Computed values

| Formula | Space group | System | Functional | Average Bader charge of 3 N atoms 1.7 Å from the defect center [e] | Bader partial charge q on one nitrogen atom lying 2.8 Å from the defect center [e] | Average Bader charge of 4 Si atoms 2.8 Å from the defect center [e] | Bader partial charge q on one nitrogen atom lying 3.1 Å from the defect center [e] | Average Bader charge of 2 Si atoms 3.1 Å from the defect center [e] | Average Bader charge of 2 Si atoms 3.6 Å from the defect center [e] |
|---|---|---|---|---|---|---|---|---|---|
| β-silicon nitride | P6_3/m, #176 | O_i–P_Si complex, charge -1 | r2SCAN meta-GGA | -2.23 | -2.30 | 3.08 | -2.21 | 3.08 | 3.08 |